Computed values

1. trigonal ScPbCsF<sub>6</sub> (space group #149): DFT (r2SCAN) electron effective mass m* 1.70 m₀
2. orthorhombic MnCa<sub>3</sub>O<sub>4</sub> (space group #65): r2SCAN+U electron effective mass m* 0.84 m₀
3. KZn2AsH2 (space group P21/m): DFT (r2SCAN) electron effective mass m* 0.49 m₀
4. orthorhombic HfCa<sub>2</sub>S<sub>4</sub> (space group #65): DFT (r2SCAN) electron effective mass m* 0.56 m₀
5. monoclinic GaAu<sub>2</sub>NiO<sub>6</sub> (space group #15): r2SCAN+U electron effective mass m* 2.80 m₀
6. monoclinic ULiCsCl<sub>5</sub> (space group #15): r2SCAN+U electron effective mass m* 11.00 m₀
7. tetragonal C<sub>10</sub>H<sub>6</sub>Cl<sub>6</sub>N<sub>2</sub>Zn (space group #117): r2SCAN+rVV10 electron effective mass m* 2.50 m₀
8. RbNa8Ga3P6 (space group Pnma): DFT (r2SCAN) electron effective mass m* 1.40 m₀
9. monoclinic TlFr<sub>5</sub>F<sub>6</sub> (space group #12): DFT (r2SCAN) electron effective mass m* 2.00 m₀
10. monoclinic C<sub>6</sub>H<sub>2</sub>N<sub>10</sub>O<sub>10</sub> (space group #14): r2SCAN+rVV10 electron effective mass m* 13.00 m₀
11. KPHSe3 (space group C2/m): r2SCAN+rVV10 electron effective mass m* 0.37 m₀
12. RbK3Cd2Pb2 (space group Pm): DFT (r2SCAN) electron effective mass m* 0.50 m₀
13. triclinic C<sub>10</sub>H<sub>14</sub>O<sub>5</sub> (space group #2): r2SCAN+rVV10 electron effective mass m* 3.70 m₀
14. CdPuF5 (space group C2/c): DFT (r2SCAN) electron effective mass m* 22.00 m₀
15. TlSeO4 (space group R-3): DFT (r2SCAN) electron effective mass m* 0.77 m₀
16. orthorhombic ZrPr<sub>2</sub>Se<sub>5</sub> (space group #62): DFT (r2SCAN) electron effective mass m* 0.66 m₀
17. Na2TlAgF6 (space group R3): DFT (r2SCAN) electron effective mass m* 0.63 m₀
18. Cu2Fe3Sb(PO4)6 (space group P1): r2SCAN+U electron effective mass m* 19.00 m₀
19. orthorhombic Sc<sub>3</sub>BO<sub>6</sub> (space group #36): DFT (r2SCAN) electron effective mass m* 2.70 m₀
20. tetragonal HgTl<sub>4</sub>Br<sub>6</sub> (space group #128): r2SCAN+rVV10 electron effective mass m* 0.60 m₀
21. hexagonal CrBeDy<sub>3</sub>S<sub>7</sub> (space group #173): DFT (r2SCAN) electron effective mass m* 3.10 m₀
22. tetragonal ZnAg<sub>5</sub>F<sub>8</sub> (space group #82): DFT (r2SCAN) electron effective mass m* 9.20 m₀
23. SrAg2MnV2O8 (space group C2/c): r2SCAN+U electron effective mass m* 1.20 m₀
24. triclinic C<sub>11</sub>H<sub>7</sub>ClN<sub>4</sub>O (space group #2): r2SCAN+rVV10 electron effective mass m* 6.40 m₀
25. K2TiBr4Cl2 (space group C2/m): r2SCAN+rVV10 electron effective mass m* 2.80 m₀
26. triclinic CoI<sub>2</sub>·2H<sub>2</sub>O (space group #2): r2SCAN+U+rVV10 electron effective mass m* 22.00 m₀
27. CuMgCoO4 (space group Imma): r2SCAN+U electron effective mass m* 1.70 m₀
28. rhombohedral NpSm<sub>3</sub>Tl<sub>3</sub>S<sub>8</sub> (space group #166): r2SCAN+rVV10 electron effective mass m* 4.10 m₀
29. monoclinic Fe<sub>2</sub>Ba<sub>3</sub>Ge<sub>4</sub>O<sub>14</sub> (space group #5): r2SCAN+U electron effective mass m* 32.00 m₀
30. trigonal YTl<sub>3</sub>As<sub>2</sub>O<sub>6</sub> (space group #164): DFT (r2SCAN) electron effective mass m* 2.80 m₀
31. Mg14CrVO16 (space group P4/mmm): r2SCAN+U electron effective mass m* 2.60 m₀
32. triclinic CaMg(HAsO<sub>4</sub>)<sub>2</sub>·2H<sub>2</sub>O (space group #2): r2SCAN+rVV10 electron effective mass m* 0.50 m₀